Calculated properties

Crystal & Symmetry & System & Method & Remark & Result \\
\hline
Mg$_2$InPN$_4$ & Pmn2$_1$ & - & DFT-r2SCAN & without LO-TO splitting & highest Γ-point phonon frequency 912 cm^-1 \\
spinel nickel orthogermanate & - & - & r2SCAN+U & without LO-TO splitting & highest Γ-point phonon frequency 755 cm^-1 \\
SrCrReO$_6$ & P312 & - & DFT-HSE06 & - & calculated energy gap 2.40 eV \\
La2GeCl2 & R-3m & temperature: 900, bands: hse06, carriers: holes, doping: 19 & AMSET without the carriers' screening of phonons (r2SCAN's bands fitted to HSE06's, with spin-orbit coupling) & - & μ$_p$ at 900 K from AMSET 2 cm2/V·s; AMSET hole mobility along the second-best axis at 900 K 2 cm2/V·s; fraction of hole scattering due to polar phonons in the pure crystal at 900 K 89 %; hole POP scattering rate at 900 K (undoped crystal) 562.6 per ps; AMSET-calculated mobility at 900 K for a hole concentration of 10¹⁹ cm⁻³ 2 cm2/V·s; σ (p = 10¹⁹ cm⁻³, 900 K, AMSET) 7 S/cm \\
Nb$_2$Co$_3$Si Laves phase & - & - & DFT-r2SCAN & - & minimum over directions of the phonon-limited resistivity ρ at 300 K (r2SCAN, with SOC correction if any) 109.40 μΩ-cm \\
Sc$_3$N$_2$S (10$\bar{1}$2) surface & P$\bar{3}$m1 & - & r2SCAN+rVV10 & - & vacuum work function 2.45 eV \\
InSnSe & R$\bar{3}$m & orbitals: In Se Sn & r2SCAN+rVV10 & - & monolayer ionization potential 4.74 eV; ΔE$_{vac}$ across an isolated layer 0.00 eV; calculated bulk-to-monolayer band-gap widening 0.00 eV; areal magnetization of an isolated monolayer 0 μB per nm²; energy of exfoliation 17.0 meV/Å² \\
SrP$_2$O$_6$ (strontium metaphosphate) & P2$_1$/c & - & DFT-r2SCAN & - & shear modulus μ 27 GPa; Young's modulus E 68 GPa \\
ScAsO3 & R3m & - & DFT-r2SCAN & - & maximum shear piezoelectric coefficient 28.0 pC/N; maximum thickness-shear electromechanical coupling coefficient k² 16.0 % \\
CaB2C6 & Fmm2 & - & r2SCAN's bands fitted to HSE06's (with spin-orbit coupling) & - & SOC-included HSE06 gap of the input bands 1.01 eV \\
RbGdCdTe$_3$ & Cmcm & temperature: 300 & DFT-PBEsol & without scattering by spins & κ$_L$ in the highest-conductivity direction (BTE, PBEsol, 300 K) 1.09 W/m-K; orientation-averaged κ$_{ph}$ at 300 K with all elements monoisotopic, from PBEsol Boltzmann transport 0.67 W/m-K; a-axis lattice thermal conductivity at 300 K (BTE, PBEsol) 1.09 W/m-K; BTE-calculated LTC parallel to the b axis at 300 K using the PBEsol functional 0.24 W/m-K; PBEsol phonon thermal conductivity in the c direction at 300 K from the Boltzmann transport equation 0.67 W/m-K \\
NaHf$_2$ZrN$_4$ & R3m & - & DFT-r2SCAN & - & bulk modulus B 162 GPa \\
TiRu6P4 & P-6m2 & - & DFT-r2SCAN & - & average volume per atom 13.4 Å3/atom \\
CaZr(BO$_3$)$_2$ (calcium zirconium borate) & R$\bar{3}$ & - & DFT-r2SCAN & - & net magnetization 0.00 μ_B/atom \\
HfWSi & P$\bar{6}$2m & - & DFT-r2SCAN & - & second-highest principal plasma energy divided by the highest 0.59; flat-surface solar absorptance 49 %; luminous transmittance in daylight (200 nm film) 0.00 %; plasmonic FOM (−Re ε/Im ε) at 555 nm 0.00; reflectance R at λ = 555 nm 47 %; polarization-dependent reflectance difference (555 nm) 6 points \\
K$_2$AgP (310) surface & Cmcm & - & DFT-r2SCAN & - & E$_{surf}$ 0.52 J/m^2 \\